r²SCAN with HSE06 band edges run on monoclinic HfO₂, Ce-on-Hf substitution, dopant-favourable growth limit, (Δμ_Ce, Δμ_Hf) = (-5, -5.23) eV with respect to the elements (remark: not checked against measurements) finished: formation energy with Fermi level at valence band top (charge 0) = 0.95 eV, formation energy with Fermi level at valence band top (charge -1) = 4.69 eV, formation energy with Fermi level in mid gap = 0.95 eV
r²SCAN+rVV10//rev-vdW-DF2 run on SiH₂* → SiH* + H* step on the Ni-terminated δ-Ni₂Si(100) slab (axes b < a < c) (remark: the same calculation in rev-vdW-DF2 missed its lab check; the surface itself rearranges) finished: activation barrier from the adsorbed reactant = 0.41 eV
DD-r²SCAN run on cubic diamond (C), Be substitutional, net magnetization 2 μB (q = 0), 1 μB (q = -1) (remark: the spin is unsure; the carrier changes its orbital on the way; such barriers missed their lab check, and real ones can be far lower) finished: Marcus capture barrier (hole capture at charge -1) = 0.77 eV
RPBE ΔSCF on r²SCAN+rVV10 geometries run on (2×2)-O_hcp/Ru(0001) at θ_O = 0.25, C atom (bonded to 2 O) of intact adsorbed CO2, adsorbed at a surface density of 0.99 × 10¹⁴ per cm² finished: core-level C 1s binding energy (from the Fermi level, calibrated to one measured line) = 288.94 eV
ωB97M(2)//PBE0-D3(BJ) run on gas-phase reaction Mg(nPr)2 → MgH(nPr) + propene (remark: not checked against measurements) finished: activation enthalpy at 298 K (one step) = 134.3 kJ/mol
r²SCAN-D4//ωB97X-D3(BJ) run on gas-phase ion-pair formation e⁻ + ZrCl2(NMe2)2 → ZrCl2(NMe2)⁺ + NMe2⁻ + e⁻ (remark: not checked against measurements) finished: thermochemical threshold energy at 0 K = 9.97 eV
r²SCAN run on Rh(111)/W(110)/Rh(111) heterostructure (fcc/bcc/fcc, 2 atomic planes of W), stacking sequence from the bottom, 6:5:6 surface-cell match, coherency strain at most 2.6%, relative azimuthal rotation of close-packed rows between neighbours 19° then 19°, untwinned leads of identical orientation (remark: an idealized interface) finished: interlayer spacing (between the W and the upper Rh) = 2.25 Å, shortest W-Rh distance (between the W and the upper Rh) = 2.44 Å
r²SCAN+rVV10 run on methylated amorphous SiO2 (a model of SiOCH), with 2.8 Si-CH3 and 1.4 OH per nm², reaction O-H* + SiMe3(NHSiMe3) → O-SiMe3* + SiMe3(NH2) (SiMe3(NHSiMe3) = hexamethyldisilazane), 1.45 nm² cell (remark: not checked against measurements; one patch of a glass that a learned potential made; the slab may have a lower form) finished: reaction energy (from the separated reactants to the adsorbed products) = -1.26 eV, reaction energy (from the separated reactants to the separated products) = -0.82 eV, desorption energy of the gaseous product = 0.44 eV
HSE06 run on interstitial H near the interface of amorphous HfO2 on amorphous Al2O3, 2.3 Å into the amorphous HfO2 from interface 2, bonded to 1 O at charge +1, bonded to 2 Hf at charge -1 (remark: one site in one model; a metastable level; the H stays a proton, with its electrons on the stack's own atoms; its depth differs with its charge; this method missed its lab check; includes rebonding) finished: vertical level above valence band of amorphous HfO2 (charge -1 to 0) = 0.03 eV, relaxation energy after the vertical transition (charge -1 to 0) = 2.47 eV, mass-weighted displacement ΔQ between the charge states (0/-1) = 17.9 amu^½ Å
r²SCAN+rVV10 run on HNEt2 adsorbed on hydroxylated monoclinic ZrO2(-111), with 4.5 bridging OH per nm², non-dissociative adsorption, θ = 0.75 nm⁻² finished: shortest bond from adsorbate N to surface Zr = 2.47 Å, largest change in C-N bond length on adsorption = 0.025 Å, largest change in C-H bond length on adsorption = -0.015 Å
DD-PBE0 on HSE06 geometries run on 4H-SiC (No. 186), defect pair of a Ge-on-Si substitution and a C monovacancy, 4H polytype, charge -1, spin 1/2, on the hexagonal site of C and the hexagonal site of Si, about C1 symmetry, nucleus: Si with 4 C at 1.88 to 1.90 Å, 3.09 Å from the atom with the most spin finished: net spin on the atom (in its Voronoi cell) = 0.024 electrons
rev-vdW-DF2//r²SCAN+rVV10 run on SiMe2Cl2 adsorbed on amorphous Al2O3 with 7.2 OH per nm², non-dissociative adsorption, θ = 0.90 nm⁻² (remark: not checked against measurements; one small patch, and a learned potential made the glass; the surface is metastable, as it has a lower form; at best metastable, as a reacted form is lower in r2SCAN+rVV10) finished: adsorption energy (negative if bound) = -0.61 eV
RPBE//rev-vdW-DF2 run on CF₃CHO* dissociation to CF₃CO* + H* at the (111) surface of iridium (remark: the saddle is mainly another motion than the bond's breaking) finished: activation barrier from the adsorbed reactant = 0.09 eV, energy of the transition state relative to the gas-phase reactant = 0.07 eV
PBE0-D3(BJ) run on gas-phase reaction Ba(acnac)2 → Ba(acnac) + acnac, acnac: 4-methylamino-3-penten-2-onato (remark: not checked against measurements) finished: bond dissociation enthalpy at 298 K = 407.7 kJ/mol, reaction entropy at 298 K and 1 bar = 200 J/(mol K)
r²SCAN run on amorphous 3:1:2 indium-gallium-zinc oxide, O atom (bonded to 2 In and 1 Zn; to 2 In and 2 Zn without the defect; 2.70 Å from the defect) at an O vacancy holding two H (charge +2; as one H on metal and a hydroxyl; the missing O was bonded to 1 In, 1 Ga and 2 Zn; nearest metals Zn at 1.7 Å, Ga at 2.0 Å, Zn at 2.1 Å, In at 3.0 Å and Ga at 3.4 Å) (remark: such values missed their lab check; a learned potential made the glass; includes a lasting rearrangement of the glass) finished: quadrupole coupling C_Q of ¹⁷O = 4.01 MHz, field-gradient asymmetry η = 0.66
r²SCAN run on amorphous 2:3:1 indium-gallium-zinc oxide, O atom (bonded to 3 Ga at 1.80 to 1.94 Å), no defects, quench #2 (remark: such values missed their lab check; a learned potential made the glass) finished: quadrupole coupling C_Q of ¹⁷O = 5.15 MHz, field-gradient asymmetry η = 0.65